Calculated properties

With SevenNet-l3i5+D3(BJ) (machine-learned potential), we obtain for ScGaAl<sub>2</sub>N<sub>4</sub> in Cm a formation energy of -1.29 eV/atom.
Calculations on RuCu8 in I4/mmm with PET-OMat-S (machine-learned potential) yield a formation energy of 0.13 eV/atom.
Calculations on CaCd2ZnTe4 in R3m with HISS yield a volume of 35.3 Å³/atom.
With DFT (LDA), we obtain for Ag6Al in C2/m a density of states within about 0.2 eV of the Fermi level of 0.285 states/eV per atom.
With DFT (r2SCAN), we obtain for InAl3PSb3 in R3m (-1% uniaxial strain along [11-20]) an energy relative to the unstrained cell of 0.784 meV/atom and a uniaxial stress, positive in tension of -0.886 GPa.
Calculations on Zr<sub>3</sub>PtPd<sub>2</sub>Al<sub>3</sub> in P-62m with optB88-vdW yield a volume of 17.9 Å³/atom.
Calculations on Cd3HgF8 in Pm with hybrid DFT (HSE06) yield a calculated band gap of 4.15 eV.
Calculations on InAl3Sb4 in Pmm2 (-1.6% uniaxial strain along [100]) with DFT (r2SCAN) yield a lattice constant a of 4.361 Å, a lattice constant b of 8.874 Å, a lattice constant c of 6.307 Å, a density of 4.645 g/cm³, a mean distance to the nearest neighbour of 2.686 Å and a shortest distance from Al to its first shell of neighbours of 2.666 Å.